Calculated properties

Formula & Space group & System & Method & Result \\
\hline
cubic tungsten sulfide WS3 & Pm-3m, cubic & +4.5% (001) biaxial strain & GFN1-xTB (tight binding) & lowest zone-center optical phonon frequency (negative if imaginary) -188.2 cm⁻¹ \\
trigonal HfSiC2 & P3m1, trigonal & ordered P3m1 structure with 25% unlike-atom pairs & TASK & calculated band gap 1.73 eV \\
orthorhombic barium zirconium titanium oxide Ba2ZrTiO6 & Pmm2, orthorhombic & - & HSE06 & calculated direct band gap 4.227 eV \\
rhombohedral Li2NbAsO6 & R-3, rhombohedral & - & PBE & mean atomic volume 9.9 Å3/atom \\